Computed values

formula, space group, case, measured, functional, remark, result
InGa5Bi6, C2/m, -, -, DFT-PBEsol, doubtful, average DOS within approximately ±0.4 eV of the Fermi level 0.457 states/eV per atom
Zr2BiAs, P63/mmc, "indium substitutional on bismuth (InBi), substitution level 1/8", -, HISS, -, average DOS within approximately ±0.4 eV of the Fermi level 0.352 states/eV per atom
Pd6Au5In, Immm, "neutral vacancy on the palladium sublattice (VPd) (next to 6 Au, 2 In and 4 Pd), periodic cell with 36 atoms", -, r²SCAN+SOC, -, average DOS within approximately ±0.4 eV of the Fermi level 0.440 states/eV per atom
ordered Mg1.5Zn1.5La, R3m, "nickel substitutional on zinc (NiZn) (site 1 of 3), substitution level 1/12", -, DFT-HSE06, -, average DOS within approximately ±0.4 eV of the Fermi level 0.361 states/eV per atom
RhNiCuZn, F-43m, "Cd substituting for Cu, 1 in 8", -, BLYP, -, average DOS within approximately ±0.4 eV of the Fermi level 1.185 states/eV per atom
Hf5C3Sn2, C2/m, "neutral vacancy on the tin sublattice (VSn), periodic cell with 30 atoms", -, DFT-r2SCAN, -, average DOS within approximately ±0.4 eV of the Fermi level 0.343 states/eV per atom
D022 VPt3, I4/mmm, -, "VPt3 (phase not stated): ordered moment 1 μB (for V, 1.7 K, atomically ordered)", DFT-r2SCAN, -, average DOS within approximately ±0.4 eV of the Fermi level 0.848 states/eV per atom; spin polarisation near the Fermi level 36.34 %; max. atomic spin moment ms 1.326 μ_B
Ba2Cd, I4/mmm, "tin substitutional on cadmium (SnCd), substitution level 1/9", -, vdW-DF3-opt1, -, average DOS within approximately ±0.4 eV of the Fermi level 1.022 states/eV per atom
TiTaNbIr, F-43m, -, -, DFT-r2SCAN, -, average DOS within approximately ±0.4 eV of the Fermi level 0.795 states/eV per atom
MoNi5, F-43m, -, -, WC, -, average DOS within approximately ±0.4 eV of the Fermi level 1.005 states/eV per atom
CoCuO3, R-3, "neutral vacancy on the cobalt sublattice (VCo), periodic cell with 40 atoms", -, DFT-r2SCAN, -, average DOS within approximately ±0.4 eV of the Fermi level 0.368 states/eV per atom; spin polarisation near the Fermi level -37.98 %; max. atomic spin moment ms 0.854 μ_B
TaPt2, Immm, -, -, TM, -, average DOS within approximately ±0.4 eV of the Fermi level 0.520 states/eV per atom
Hf2TaNb3N6, P3m1, "neutral vacancy on the hafnium sublattice (VHf) (site 1 of 2), periodic cell with 48 atoms", -, DFT-r2SCAN, -, average DOS within approximately ±0.4 eV of the Fermi level 0.261 states/eV per atom
anticotunnite Mg2Si, -, "barium substitutional on magnesium (BaMg) (12-fold site), substitution level 1/16", -, DFT-PBEsol, -, average DOS within approximately ±0.4 eV of the Fermi level 0.282 states/eV per atom
MgLa12In3, P4/mmm, -, -, DFT-PBEsol, -, average DOS within approximately ±0.4 eV of the Fermi level 1.264 states/eV per atom
NbW3Se8, Pmm2, "iodine substitutional on selenium (ISe) (site 2 of 4), substitution level 1/16", -, rev-vdW-DF2, -, average DOS within approximately ±0.4 eV of the Fermi level 0.272 states/eV per atom
Fe4Co8InGa3, Pm-3m, -, -, OFR2, -, average DOS within approximately ±0.4 eV of the Fermi level 0.422 states/eV per atom; spin polarisation near the Fermi level 7.37 %; max. atomic spin moment ms 2.823 μ_B
MnIr3Al2, P4/mmm, "neutral vacancy on the manganese sublattice (VMn), periodic cell with 24 atoms", -, DFT-r2SCAN, -, average DOS within approximately ±0.4 eV of the Fermi level 0.386 states/eV per atom; spin polarisation near the Fermi level 18.93 %; total magnetic moment per cell 3.617 μ_B; max. atomic spin moment ms 3.828 μ_B
Ba2MgAu4Zn3, P-4m2, "neutral vacancy on the barium sublattice (VBa), periodic cell with 30 atoms", -, DFT-PBEsol, -, average DOS within approximately ±0.4 eV of the Fermi level 0.465 states/eV per atom
Hf3Zr3CN3, Cm, "vanadium substitutional on hafnium (next to 3 N), substitution level 1/9", -, r²SCAN+SOC, -, average DOS within approximately ±0.4 eV of the Fermi level 0.447 states/eV per atom
Si6CGe5, Pm, "Sn substituting for Ge (site 2 of 5), 1 in 20", -, DFT-r2SCAN, -, average DOS within approximately ±0.4 eV of the Fermi level 0.066 states/eV per atom
Pt2Te, P63/mmc, -, -, DFT-PBEsol, -, average DOS within approximately ±0.4 eV of the Fermi level 0.466 states/eV per atom
Hf4Nb2C3N3, P2/m, -, -, DFT (LDA), -, average DOS within approximately ±0.4 eV of the Fermi level 0.278 states/eV per atom
CaCu4In, F-43m, "neutral nitrogen interstitial (N_i), periodic cell with 24 atoms", -, r²SCAN+SOC, -, average DOS within approximately ±0.4 eV of the Fermi level 0.375 states/eV per atom